Bi₇ScTi₆O₂₄ in P1, #1 | r2SCAN+SOC | valence spin splitting: 4 meV | conduction spin splitting: 66 meV | conduction spin splitting coefficient α: 0.70 eV Å
CsAgSnF₆ in P312, #149 | r2SCAN | volume: 22 Å³ per atom
K2AgCl2F2 in Cmce | r2SCAN | field gradient Vzz (K): -0.87 ×10²¹ V/m² | field gradient's asymmetry (K): 0.28 | quadrupole coupling size (K): 1.27 MHz | highest NQR line (K): 0.643 MHz | field gradient Vzz (Ag): -9.21 ×10²¹ V/m² | field gradient's asymmetry (Ag): 0.23
IrPCl₂ in P3m1, #156 | r2SCAN shifted to the HSE06 gap+SOC | refractive index at long wavelengths: 2.54 | electronic permittivity: 6.46 | refractive index at 589 nm: 2.69 | birefringence at long wavelengths: 0.170 | birefringence at 589 nm: 0.243 | Abbe number: 13
Ti₂TaZn in P4/mmm, #123 | r2SCAN | reflectance (450 nm): 52 % | reflectance (550 nm): 56 % | reflectance (633 nm): 53 % | reflectance (650 nm): 54 %
NbHBr6 in P-1 | r2SCAN+rVV10 | formation energy: -0.8 eV per atom
Cd2(AsO4)F in C2/c | r2SCAN | electron density of states mass: 0.33 m_e | effective density of conduction states at 300 K: 4.8e+18 per cm³ | distance to the next conduction band: 2.27 eV | hole mass: 3.3 m_e | hole density of states mass: 4.8 m_e | effective density of valence states at 300 K: 2.7e+20 per cm³
C₇H₁₃IO₅ in C2, #5 | r2SCAN+rVV10 | volume: 9 Å³ per atom
Ca₂NiRhSb₂ in Ibam, #72 | r2SCAN | mean Bader basin volume (Ca): 14.7 Å³ | mean Bader basin volume (Ni): 15.1 Å³ | mean Bader basin volume (Rh): 20.6 Å³ | mean Bader basin volume (Sb): 34.8 Å³
Ni₂Rh₃Pt₃ in Pmmm, #47 | r2SCAN | resistivity times mean free path along worst axis: 7.10 ×10⁻¹⁶ Ω m² | spin polarisation of current: 11 %
Ba₃Pd₄Sn₂ in C2/m, #12 | r2SCAN | colour CIELAB (L*): 72 | colour CIELAB (a*): 1 | colour CIELAB (b*): 5 | colour CIELAB (C*): 5
EuCd2As2 in P-3m1 | r2SCAN+rVV10 | states at the Fermi level: 0.040 per eV per atom